Simulation summary

Task: estimate the PBEsol result for (0001) cleavage with Au replacing Co atoms at the fracture plane in cobalt (P6<sub>3</sub>/mmc, No. 194) (4.78 Au per nm² or 1 per 4 primitive cells of the plane, neutral cell, cut between atomic planes 1.98 Å apart, with Au on the relaxed surface after cleaving).
Answer: Bader charge of Au -0.58 e, shortest Au-Co distance 2.498 Å, height of Au above the outermost host atom 0.45 Å and magnetic moment of Au 0.08 μB

Q: What does r2SCAN give for Au migration by the vacancy mechanism in NbN (P-6m2) (on N's site, paired with a vacancy of N)?
A: The Bader charge of Au (in the lowest state) is -1.01 e, the magnetic moment of Au (in the lowest state) is 0 μB, the relaxation volume (in the lowest state) is 17.0 Å³, the shortest Au-Nb distance (in the lowest state) is 2.41 Å and the shortest Au-N distance (in the lowest state) is 2.69 Å.